DFT results

Task: estimate the r²SCAN result for TaV3Mn4 (Pmmm).
Answer: average interband dielectric loss factor ε″ over the 800–2500 nm band 28